Q: What does r2SCAN+rVV10 shifted to the HSE06 gap give for orthorhombic RbHg2InTe4 (I222)?
A: The n_a(589 nm) is 3.62, the n_b(589 nm) is 3.21 and the index of refraction along c at a wavelength of 589 nm is 2.66.

Q: What does r2SCAN+rVV10 shifted to the HSE06 gap give for orthorhombic Sr2SnSe5 (P2_12_12)?
A: The n_a(589 nm) is 3.39, the n_b(589 nm) is 3.48 and the index of refraction along c at a wavelength of 589 nm is 3.32.

Q: What does r2SCAN+U shifted to the HSE06 gap give for double perovskite La2MnCrO6?
A: The n (λ = 589 nm, E at 62° to c) is 2.29, the n_b(589 nm) is 2.35 and the refractive index n at 26° from [100] (λ = 589 nm) is 2.37.

Q: What does r2SCAN+U shifted to the HSE06 gap give for trigonal Ba3Fe2HfO8 (P-3m1)?
A: The refractive index for 589 nm light polarised normal to the c axis is 1.97 and the index of refraction along c at a wavelength of 589 nm is 2.11.

Q: What does r2SCAN+U shifted to the HSE06 gap give for orthorhombic CsBaMoF6 (Imma)?
A: The n_a(589 nm) is 1.54, the n_b(589 nm) is 1.56 and the index of refraction along c at a wavelength of 589 nm is 1.55.

Task: estimate the r2SCAN+U shifted to the HSE06 gap result for tetragonal MnTiTaO6 (P4_2nm).
Answer: refractive index for 589 nm light polarised normal to the c axis 2.32 and index of refraction along c at a wavelength of 589 nm 2.56

Task: estimate the r2SCAN+rVV10 shifted to the HSE06 gap result for trigonal WMoSe3S (P3m1).
Answer: refractive index for 589 nm light polarised normal to the c axis 4.87 and index of refraction along c at a wavelength of 589 nm 3.32

Task: estimate the r2SCAN+U+rVV10 shifted to the HSE06 gap result for Na2Mn2Br7 (C2/m).
Answer: refractive index n at 22° from [100] (λ = 589 nm) 1.08, n_b(589 nm) 1.60 and n (λ = 589 nm, E at 27° to c) 1.60

Task: estimate the r2SCAN+U+rVV10 shifted to the HSE06 gap result for monoclinic Rb2WCl4F2 (C2/m).
Answer: refractive index n at 49° from [100] (λ = 589 nm) 1.73, n (λ = 589 nm, E at 39° to c) 1.86 and index of refraction at 589 nm for light polarized almost perpendicular to the ac-plane 1.90

Q: What does r2SCAN+rVV10 shifted to the HSE06 gap give for C9H6AuClN3PS3 (P-1)?
A: The n (λ = 589 nm, E at 31° to c) is 1.89, the refractive index n at 27° from [100] (λ = 589 nm) is 1.98 and the RI at 589 nm (vibration direction 37° from b) is 2.16.

Task: estimate the r2SCAN shifted to the HSE06 gap result for orthorhombic ZnInCrSe4 (Imma).
Answer: n_a(589 nm) 3.57, n_b(589 nm) 3.53 and index of refraction along c at a wavelength of 589 nm 3.54

Q: What does r2SCAN+rVV10 shifted to the HSE06 gap give for Cs2CoS2 (Ibam)?
A: The n_a(589 nm) is 1.97, the n_b(589 nm) is 1.97 and the index of refraction along c at a wavelength of 589 nm is 2.15.